With PBE, we obtain for the (001) surface of karrooite (MgTi2O5) (Cmcm) (15.2 Å film) a mean distance to the closest neighbouring atom of 1.868 Å, an extent of the slab's atomic coordinates along the surface normal of 14.15 Å and a closest atom–atom distance of 1.685 Å.
Calculations on the (010) surface of vanadium niobium tantalum carbide (V₂NbTa₂C₅) (Immm, no. 71) (thickness t = 8.8 Å) with PBE yield a mean distance to the closest neighbouring atom of 2.084 Å, an extent of the slab's atomic coordinates along the surface normal of 6.745 Å and a closest atom–atom distance of 1.978 Å.
Calculations on tetragonal ZrO₂ (100) (thickness t = 9.1 Å) with PBE yield a mean distance to the closest neighbouring atom of 2.065 Å, an extent of the slab's atomic coordinates along the surface normal of 7.388 Å and a closest atom–atom distance of 2.014 Å.
With r²SCAN, we obtain for ordered Sn₀.₅Ge₀.₅N (010) (Ima2, no. 46) (thickness t = 3.8 Å) a mean distance to the closest neighbouring atom of 1.862 Å, an extent of the slab's atomic coordinates along the surface normal of 2.254 Å and a closest atom–atom distance of 1.725 Å.
Calculations on ordered NiGe₀.₅Si₀.₅ (010) (P2₁/m, no. 11) (thickness t = 10.1 Å) with PBEsol yield a mean distance to the closest neighbouring atom of 2.270 Å, an extent of the slab's atomic coordinates along the surface normal of 8.574 Å and a closest atom–atom distance of 2.222 Å.
Calculations on SiO₂ (110) (I4̄, no. 82) (thickness t = 6.3 Å) with PBE yield a mean distance to the closest neighbouring atom of 1.589 Å, an extent of the slab's atomic coordinates along the surface normal of 5.827 Å and a closest atom–atom distance of 1.527 Å.
Calculations on half-Heusler HfNiSi (110) (thickness t = 10.1 Å) with PBEsol yield a mean distance to the closest neighbouring atom of 2.405 Å, an extent of the slab's atomic coordinates along the surface normal of 8.162 Å and a closest atom–atom distance of 2.338 Å.
Calculations on CdHg₂SeTe₂ (112̄0) (P3m1, no. 156) (thickness t = 6.9 Å) with r²SCAN yield a mean distance to the closest neighbouring atom of 2.713 Å, an extent of the slab's atomic coordinates along the surface normal of 5.088 Å and a closest atom–atom distance of 2.605 Å.
Calculations on the (0001) surface of platinum silicide (Pt₂Si₃) (P6₃/mmc, no. 194) (thickness t = 18.2 Å) with PBE yield a mean distance to the closest neighbouring atom of 2.458 Å, an extent of the slab's atomic coordinates along the surface normal of 16.14 Å and a closest atom–atom distance of 2.366 Å.
With PBE, we obtain for PbSn₄SeTe₄ (110) (I4mm, no. 107) (thickness t = 6.4 Å) a mean distance to the closest neighbouring atom of 2.925 Å, an extent of the slab's atomic coordinates along the surface normal of 3.362 Å and a closest atom–atom distance of 2.711 Å.
With PBEsol, we obtain for the (11-20) surface of Zn4SSe3 (R3m) (7.9 Å film) a mean distance to the closest neighbouring atom of 2.346 Å, an extent of the slab's atomic coordinates along the surface normal of 6.393 Å and a closest atom–atom distance of 2.253 Å.
Calculations on the (110) surface of Mn2ZnAl (P4/mmm) (5.7 Å film) with PBEsol yield a mean distance to the closest neighbouring atom of 2.559 Å, an extent of the slab's atomic coordinates along the surface normal of 4.045 Å and a closest atom–atom distance of 2.539 Å.
With PBEsol, we obtain for the (001) surface of TaW₂ intermetallic (Fmmm, no. 69) (thickness t = 13.5 Å) a mean distance to the closest neighbouring atom of 2.712 Å, an extent of the slab's atomic coordinates along the surface normal of 11.17 Å and a closest atom–atom distance of 2.699 Å.
Calculations on anti-CdCl2-type Cs₂O (112̄0) (thickness t = 10.3 Å) with r²SCAN yield a mean distance to the closest neighbouring atom of 2.710 Å, an extent of the slab's atomic coordinates along the surface normal of 8.697 Å and a closest atom–atom distance of 2.601 Å.
With LDA, we obtain for the (11-20) surface of PbZnSSe (P3m1) (5.9 Å film) (remark: doubtful: the cells may differ in a second way, such as a distortion that only some of them made, so their differences needn't come from the stated change) a mean distance to the closest neighbouring atom of 2.376 Å, an extent of the slab's atomic coordinates along the surface normal of 5.079 Å and a closest atom–atom distance of 2.177 Å.
With LDA, we obtain for the (010) surface of TiSi (Cmmm) (4.1 Å film) a mean distance to the closest neighbouring atom of 2.585 Å, an extent of the slab's atomic coordinates along the surface normal of 2.056 Å and a closest atom–atom distance of 2.567 Å.
With LDA, we obtain for a (010)-cut slab of magnesium zinc sulfide (MgZn₂S₃) (thickness ≈ 12 Å, indexed as {110} in the underlying cubic cell, Se substituted for the outermost S) a mean distance to the closest neighbouring atom of 2.314 Å, a vertical height h between the lowest and highest atoms of 10.29 Å and a nearest-neighbor distance between a substituted site and the rest of the film of 2.336 Å.
Calculations on the (110) surface of zinc telluride (ZnTe) (thickness t = 17.5 Å) with r²SCAN yield a mean distance to the closest neighbouring atom of 2.619 Å, an extent of the slab's atomic coordinates along the surface normal of 15.52 Å and a closest atom–atom distance of 2.584 Å.
Calculations on the (100) surface of ZrRuNiSi2 (I-4m2) (3.8 Å film) with PBE yield a mean distance to the closest neighbouring atom of 2.332 Å, an extent of the slab's atomic coordinates along the surface normal of 3.266 Å and a closest atom–atom distance of 2.231 Å.
With PBE, we obtain for a (100)-cut slab of IrRh₅ intermetallic (thickness ≈ 13 Å, indexed as {111} in the underlying cubic cell, Pt substituted for the outermost Rh) a mean distance to the closest neighbouring atom of 2.680 Å, a vertical height h between the lowest and highest atoms of 11.22 Å and a nearest-neighbor distance between a substituted site and the rest of the film of 2.789 Å.
With PBE, we obtain for the (110) surface of V2FePd (P4/mmm) (3.8 Å film) (remark: doubtful) a mean distance to the closest neighbouring atom of 2.366 Å, an extent of the slab's atomic coordinates along the surface normal of 1.867 Å and a closest atom–atom distance of 2.264 Å.
With rev-vdW-DF2, we obtain for a two-dimensional crystal of orthorhombic Sb₂Se₃ (2L) a mean distance to the closest neighbouring atom of 2.686 Å, a vertical height h between the lowest and highest atoms of 11.34 Å and a mean interlayer d-spacing of 6.050 Å.
Calculations on the (100) surface of Co₂Al₃ intermetallic (C2/m, no. 12) (thickness t = 3.7 Å) with PBEsol yield a mean distance to the closest neighbouring atom of 2.356 Å, an extent of the slab's atomic coordinates along the surface normal of 2.611 Å and a closest atom–atom distance of 2.354 Å.
With PBE, we obtain for wurtzite BP (101̄0) (thickness t = 11.1 Å) a mean distance to the closest neighbouring atom of 1.921 Å, an extent of the slab's atomic coordinates along the surface normal of 9.249 Å and a closest atom–atom distance of 1.830 Å.
Calculations on the (11-20) surface of GaVC2 (P3m1) (8.4 Å film) with PBEsol yield a mean distance to the closest neighbouring atom of 1.884 Å, an extent of the slab's atomic coordinates along the surface normal of 7.429 Å and a closest atom–atom distance of 1.400 Å.
Calculations on the (110) surface of NbRh intermetallic (P4/mmm, no. 123) (thickness t = 4.0 Å) with r²SCAN yield a mean distance to the closest neighbouring atom of 2.656 Å, an extent of the slab's atomic coordinates along the surface normal of 1.883 Å and a closest atom–atom distance of 2.656 Å.
With PBEsol, we obtain for the (11-20) surface of BaPtZnGa (R3m) (6.6 Å film) a mean distance to the closest neighbouring atom of 2.671 Å, an extent of the slab's atomic coordinates along the surface normal of 5.223 Å and a closest atom–atom distance of 2.506 Å.
Calculations on a (101̄0)-cut slab of zirconium nitride (ZrN) (thickness ≈ 8 Å, Hf substituted for the outermost Zr) with PBEsol yield a mean distance to the closest neighbouring atom of 2.211 Å, a vertical height h between the lowest and highest atoms of 6.814 Å and a nearest-neighbor distance between a substituted site and the rest of the film of 2.165 Å.
With r²SCAN, we obtain for the (101̄0) surface of potassium bismuth sulfide (KBiS₂) (R3̄m, no. 166) (thickness t = 6.0 Å) a mean distance to the closest neighbouring atom of 2.715 Å, an extent of the slab's atomic coordinates along the surface normal of 6.067 Å and a closest atom–atom distance of 2.446 Å.
With PBEsol, we obtain for ordered In₀.₅Al₀.₅N (110) (I4̄2d, no. 122) (thickness t = 5.0 Å) a mean distance to the closest neighbouring atom of 1.888 Å, an extent of the slab's atomic coordinates along the surface normal of 3.674 Å and a closest atom–atom distance of 1.804 Å.
Calculations on the (11-20) surface of Zr2AlC MAX phase (P63/mmc) (6.6 Å film) with PBEsol yield a mean distance to the closest neighbouring atom of 2.290 Å, an extent of the slab's atomic coordinates along the surface normal of 4.861 Å and a closest atom–atom distance of 2.134 Å.
Calculations on the (100) surface of titanium cobalt nickel silicide (TiCoNiSi₆) (I4mm, no. 107) (thickness t = 7.2 Å) with LDA yield a mean distance to the closest neighbouring atom of 2.311 Å, an extent of the slab's atomic coordinates along the surface normal of 5.658 Å and a closest atom–atom distance of 2.201 Å.